DFT results

Crystal; Space group; Case; Method; Remark; Result
the reaction OH* → H* + O* on Si-terminated Mo3Si(110); -; -; r²SCAN+rVV10//rev-vdW-DF2; the same calculation in rev-vdW-DF2 missed its lab check; transition-state energy relative to the adsorbed reactant 1.11 eV
gas-phase reaction ZrMe(NMe2)3 → Zr(NMe2)3 + Me; -; -; ωB97M-V//PBE0-D3(BJ); not checked against measurements; "bond-breaking enthalpy at 298 K 314.2 kJ/mol; reaction Gibbs energy, Δ_rG, at T = 298 K and p = 1 bar 269 kJ/mol; reaction Gibbs energy, Δ_rG, at T = 500 K and p = 1 bar 238 kJ/mol; reaction Gibbs energy, Δ_rG, at T = 700 K and p = 1 bar 206 kJ/mol"
surface step SiCH₃* + H* → CH₄* + Si* over Si-terminated WSi₂(112) (tetragonal phase); -; -; harmonic transition-state theory on RPBE//rev-vdW-DF2; -; "log10(k_f/s⁻¹) at 200 °C, per site at unit coverages -9.7; log10(k_f/s⁻¹) at 300 °C, per site at unit coverages -5.6; log10(k_f/s⁻¹) at 400 °C, per site at unit coverages -2.8; 300 °C reverse rate constant per site at unit coverages, log10(k/s⁻¹) -5.4"
a Si dangling bond (backed by two Si and one O) near the interface of Al-doped HfO2/SiO2 on Si(001); -; 0.5 Å into the Si from interface 4, the lower (001) face of Si against SiO2; HISS; "one site in one model; one charge is only metastable; the same calculation in HSE06 failed its lab check"; (0/-1) charge transition level above the Si VBM 1.49 eV
zinc-blende gallium monoarsenide; F4̄3m; substitutional Pt impurity at the Ga site; r²SCAN; -; "nearest-neighbour Pt–As distance, charge state 0 2.41 Å; off-center distance of the Pt dopant, charge state 0 0.13 Å; nearest-neighbour Pt–As distance, charge state -2 2.40 Å; off-center distance of the Pt dopant, charge state -2 0.07 Å"
appearance of O⁺ from gaseous VOBr₂ under electron impact (co-products: VBr₂ + 2 e⁻); -; -; CCSD(T)//ωB97X-D3(BJ); "not checked against measurements; a large triples correction"; thermodynamic threshold (T = 0 K) 19.58 eV
gas-phase DEA reaction RuF(CO)₄ + e⁻ → Ru(CO)₄ + F⁻; -; -; ωB97M-V//ωB97X-D3(BJ); not checked against measurements; thermodynamic threshold (T = 0 K) 0.25 eV
random hcp Ru₀.₉₁₇Al₀.₀₈₃ at half of a 1/3[11̄00] displacement on (0001); -; without segregation; r²SCAN; "not checked against measurements; this method probably overstates the magnetism"; GSF energy 802 mJ/m²
Ba₂N (dibarium nitride); R3̄m; r2SCAN structure; r²SCAN + SOC; without dispersion, so weakly bound layers or chains may lie too far apart; "Sharvin conductance per unit area through the (0001) plane 0.0591 ×10¹⁵ S/m²; Sharvin conductance per unit area through the (101̄0) plane 0.229 ×10¹⁵ S/m²; Sharvin conductance per unit area through the (112̄0) plane 0.241 ×10¹⁵ S/m²; Sharvin conductance per unit area through the (101̄1) plane 0.228 ×10¹⁵ S/m²"
aqueous oxidation of the Si-H bond of Si(OSiH3)3-H (a cluster model of silicon's native oxide) by HOCl; -; 3 further explicit waters, etchant at 1 mol/L, multistep oxidation; r²SCAN-D4/SMD//B3LYP-D4; this method missed its lab check; "reactant-complex free energy at 25 °C, referenced to the free reactants 34.6 kJ/mol; ΔG of the adduct intermediate with respect to the separate reactants at 25 °C 62.5 kJ/mol; Gibbs energy of the second transition state relative to the separated reactants (H-O forms, Si-H breaks and O-Cl breaks, 25 °C) 68.9 kJ/mol; Gibbs energy ΔG of the post-reactive complex relative to the reactants at infinite separation (25 °C) -366.8 kJ/mol"
the gas-phase ion-pair formation e⁻ + ZrBr → Zr⁺ + Br⁻ + e⁻; -; -; ωB97M-V//ωB97X-D3(BJ); "not checked against measurements; a ground state's spin is unsure; an atom's spin-orbit lowering may be too small"; thermodynamic threshold (T = 0 K) 7.23 eV
zinc-blende InAs; F-43m; Se on As's site, with the pure elements as reservoirs; rev-vdW-DF2 with HSE06 band edges; not checked against measurements; "defect formation enthalpy with the Fermi energy at midgap -0.84 eV; lowest-formation-energy charge state at midgap 1 e"
Langmuir–Hinshelwood step SiH₄* + F* → SiH₃* + HF* on the (110) surface of Mo precovered with 7.1 F per nm²; -; 1.12 nm² cell; harmonic transition-state theory on r²SCAN+rVV10//rev-vdW-DF2; "the same calculation in rev-vdW-DF2 missed its lab check on clean surfaces' barriers; the layer rearranges into a higher form than its reference, and a lower one may exist; an adsorbed state may be short-lived; it may split as it lands; only an estimate, as no saddle converged"; "log10(k_f/s⁻¹) at 200 °C, per site at unit coverages -3.4; log10(k_f/s⁻¹) at 300 °C, per site at unit coverages -0.4; log10(k_f/s⁻¹) at 400 °C, per site at unit coverages 1.7"
clean (100) surface of TiN; -; "reaction Ru(dmbd)(CO)3 → Ru(dmbd)(CO)2* + CO* (Ru(dmbd)(CO)3 = tricarbonyl(2,3-dimethylbutadiene)ruthenium) at a full inhibitor layer of acetylacetone (enol) (bound by Hacac → C5H7O2* + ½ H2; 3.4 per nm²), less one molecule per cell,, 1.78 nm² cell"; optB88-vdW//r²SCAN+rVV10; "not checked against measurements; its electronic state is in doubt"; transition-state energy relative to the adsorbed state 1.23 eV
ScF3(100) at its fivefold site; -; reaction Sc* + 3 F* + 2 CO(g) → Sc vacancy + ScF3(CO)2(g) at a top Sc atom (originally bonded to 5 F), 1.62 nm² cell; HSE06-D3(BJ)//r²SCAN+rVV10; "not checked against measurements; the vacancy's form may be peculiar to r2SCAN+rVV10"; total reaction energy per atom removed 4.78 eV
Rh₆LaGe₄; P6̄m2; r2SCAN structure; r²SCAN; -; average carrier speed at the Fermi level 4.49 ×10⁵ m/s
beta-Si3N4; P63/m; C on N's site next to a vacancy of N, charge -1, spin 1/2, on the N site with 3 Si at a mean 1.73 Å and the N site with 3 Si at a mean 1.74 Å, about Cs symmetry, nucleus: Si with 2 N at 1.77 Å and 1 C at 1.78 Å, 3.0 Å from the atom with the most spin; PBEsol on HSE06 geometries; the isotropic part lacks core polarization; "isotropic ²⁹Si hyperfine parameter A_iso -251 MHz; anisotropic part b of the silicon-29 hyperfine interaction (where A∥ = a + 2b) -12.8 MHz"
Cu(Me-amd) adsorbed on Cu(111); -; Me-amd: N,N'-dimethylacetamidinate; optB88-vdW//rev-vdW-DF2; the same calculation in rev-vdW-DF2 missed its lab check on binding energies; "ΔG_ads (harmonic approximation, 200 °C, 10 Pa) -1.51 eV; ΔG_ads (harmonic approximation, 300 °C, 10 Pa) -1.20 eV; ΔG_ads (harmonic approximation, 400 °C, 10 Pa) -0.88 eV"
the gas-phase dissociative electron attachment e⁻ + SiCl2(OiPr) → SiCl2⁻ + OiPr; -; -; B2GP-PLYP-D3(BJ)//ωB97X-D3(BJ); not checked against measurements; thermodynamic threshold (T = 0 K) 2.05 eV
EtNH2 adsorbed on Ru(0001), with a quarter layer of O in hcp hollows (2×2); -; coverage 0.99 per nm², intact; rev-vdW-DF2; -; shortest bond from adsorbate N to surface Ru 2.21 Å
clean Si(001)-(2×1) whose top two atomic layers are Ge; -; reaction BH3(g) → BH2* + H* (dissociative adsorption) at the two atoms of one dimer (bare Ge and bare Ge), 2.36 nm² cell; transition-state theory on rev-vdW-DF2//r²SCAN+rVV10; r2SCAN+rVV10 missed its lab check on barriers; "log k (base 10, s⁻¹) referenced to the adsorbed state, T = 400 °C 11.8; log k (base 10, s⁻¹) referenced to the adsorbed state, T = 600 °C 12.1; log k (base 10, s⁻¹) referenced to the adsorbed state, T = 800 °C 12.3; log k (base 10, s⁻¹) referenced to the adsorbed state, T = 1000 °C 12.5"
Si–N bond cleavage by aqueous OH⁻ in the silicon nitride cluster model Si(NH₂)(OH)₂-N(SiH₃)₂; -; 3 further explicit waters, etchant at 1 mol/L, associative path; ωB97M-V/SMD//B3LYP-D4; this method missed its lab check; "Gibbs free energy change at 25 °C on going from the separated reactants to transition state 4 (breaking of the Si-N bond) 45.0 kJ/mol; Gibbs energy ΔG of the post-reactive complex relative to the reactants at infinite separation (25 °C) -23.6 kJ/mol"
substitutional Cl at the O site in low-density amorphous InGaZnO₄ (ρ = 4.75 g/cm³); -; at an O site originally bonded to Ga at 1.80 Å, Zn at 1.91 Å, Zn at 2.10 Å, Fermi level at the conduction band minimum, against ½Cl2 and ½O2; HSE06 (relaxed in HSE06); "a learned potential made the glass; not checked against measurements; one site in one model"; "formation energy of the defect in the +1 charge state 1.23 eV; formation energy of the defect in the -1 charge state 1.96 eV"
freestanding HfO₂ membrane with (111) faces and 5 cation layers, derived from the polar oIII polymorph (Pca2_1); -; polar axis c, with 3 NH3 taken up on each face per 45 Å² cell; r²SCAN+rVV10; "not checked against measurements; includes the effect of the field from its faces' net charge"; "excess stress per surface in the direction of the 7.11 Å cell edge (positive values tensile) -0.20 N/m; half the slab's total excess 2D stress perpendicular to the 7.11 Å lattice vector (tensile positive) 0.14 N/m; magnitude of the excess shear stress per face along the 7.11 Å cell edge 0.10 N/m"